Simulation summary

SiOCH, modeled as methylated amorphous SiO₂ with 2.8 Si-CH₃ and 1.4 OH per nm², reaction O-H* + acetone → O-(acetone·H)*, 1.45 nm² cell
functional: r²SCAN+rVV10
remark: this method missed its lab check on barriers; one patch of a glass that a learned potential made; the slab may have a lower form
reaction barrier from the adsorbed state: 1.82 eV
apparent barrier (transition state vs. separated reactants): 0.99 eV

Si(111), with one OH on each top Si atom, reaction O-H* + HfCl4 → O-HfCl3* + HCl (first ligand exchange), 1.15 nm² cell
functional: HSE06-D3(BJ)//r²SCAN+rVV10
remark: r2SCAN+rVV10 missed its lab check on barriers; the saddle covers only part of the step
energy barrier measured from the adsorbed state: 0.26 eV
apparent activation energy (TS relative to the separated reactants): -0.91 eV
barrier for the back reaction out of an intermediate: 0.36 eV
energetic span of the reaction path, desorption included (largest rise from any state to a later one): 0.26 eV